freestanding ZrO2 membrane with (111) faces and 5 cation layers, derived from the polar oIII polymorph (Pca2_1), polar axis c, in-plane lattice relaxed, with areas as cut, with 1 × (OH⁻ added on the positive face and H⁺ added on the negative face) per 46 Å² cell
functional: r2SCAN+rVV10
remark: not checked against measurements
interlayer spacing between cation layers 1 and 2 (numbered from the positively polarized surface): 3.010 Å
interlayer spacing between cation layers 2 and 3 (numbered from the positively polarized surface): 2.993 Å
interlayer spacing between cation layers 3 and 4 (numbered from the positively polarized surface): 3.008 Å
interlayer spacing between cation layers 4 and 5 (numbered from the positively polarized surface): 2.995 Å

W_Rh in RhSi(011) (structure type MnP, Si termination, depth 3.3 Å), axis convention b < a < c
functional: rev-vdW-DF2
vertical offset of W above the highest atoms of the clean substrate: -3.17 Å
W displacement from the ideal lattice site: 0.17 Å
closest tungsten–silicon contact distance: 2.50 Å
closest tungsten–rhodium contact distance: 2.77 Å
partial charge on W from Bader analysis: 0.36 e
maximal displacement magnitude among host atoms: 0.15 Å

amorphous InGaZnO4 with a low mass density of 5.24 g cm⁻³, O atom (bonded to 1 In, 1 Ga and 1 Zn; to 1 In, 1 Ga and 2 Zn without the defect; 3.37 Å from the defect) at interstitial H (charge -1; as a hydroxyl; nearest metals Ga at 2.5 Å, In at 2.6 Å, In at 2.9 Å, Ga at 2.9 Å and In at 3.0 Å)
functional: HSE06 on r2SCAN geometries
remark: such values missed their lab check; a learned potential made the glass; metals trap two of the electrons, and in HSE06 such forms are almost never as stable as charge +1; includes a lasting rearrangement of the glass
C_Q (e²qQ/h) of ¹⁷O: 4.22 MHz

monoclinic HZO [P2_1, #4], Al atom occupying a Zr lattice site, alloy with ordered site occupancies
functional: r2SCAN with HSE06 band edges
remark: such peaks were too low in GaN; this method missed its lab check on levels
emission maximum assuming radiative electron capture by a center of charge 0: 3.32 eV